First-principles data

When LiFeSe4O10 (space group Pnc2) is calculated with hybrid DFT (HSE06), the ε$_{∞}$ is 3.90, the optical refractive index is 1.97, the optical birefringence is 0.059, the normal-incidence reflectance below the band gap is 0.107 and the optical polarizability is 24.7 Å³ per formula unit.
When cubic Hf3N4 (space group I-43d) is calculated with DFT (r2SCAN), the ε$_{∞}$ is 10.1, the ε$_{ionic}$ is 30.9, the optical refractive index is 3.18, the optical birefringence is 0.000, the normal-incidence reflectance below the band gap is 0.272 and the optical polarizability is 13.5 Å³ per formula unit.
When paralaurionite (lead hydroxychloride) is calculated with hybrid DFT (HSE06), the ε$_{∞}$ is 4.18, the optical refractive index is 2.04, the optical birefringence is 0.151, the normal-incidence reflectance below the band gap is 0.118 and the optical polarizability is 8.47 Å³ per formula unit.
When chalcostibite copper antimony disulfide is calculated with r2SCAN and r2SCAN+rVV10, the ε$_{∞}$ is 12.3, the ε$_{ionic}$ is 10.7, the optical refractive index is 3.51, the optical birefringence is 0.179, the normal-incidence reflectance below the band gap is 0.310 and the optical polarizability is 15.5 Å³ per formula unit.
When NdZnSbO (space group P4/nmm) is calculated with hybrid DFT (HSE06), the ε$_{∞}$ is 9.85, the optical refractive index is 3.14, the optical birefringence is 0.492, the normal-incidence reflectance below the band gap is 0.267 and the optical polarizability is 14.8 Å³ per formula unit.
When Ca$_{3}$CoRhO$_{6}$ (space group P$\bar{1}$) is calculated with hybrid DFT (HSE06), the ε$_{∞}$ is 5.14, the optical refractive index is 2.27, the optical birefringence is 0.579, the normal-incidence reflectance below the band gap is 0.151 and the optical polarizability is 18.1 Å³ per formula unit.
We ran hybrid DFT (HSE06) on Ba3TiMo2O9 (space group C2) and found that its ε$_{∞}$ is 7.73, its optical refractive index is 2.78, its optical birefringence is 0.460, its normal-incidence reflectance below the band gap is 0.222 and its optical polarizability is 33.1 Å³ per formula unit.
When SrPtIrO6 (space group P312) is calculated with hybrid DFT (HSE06), the ε$_{∞}$ is 7.00, the optical refractive index is 2.65, the optical birefringence is 0.993, the normal-incidence reflectance below the band gap is 0.204 and the optical polarizability is 20.2 Å³ per formula unit.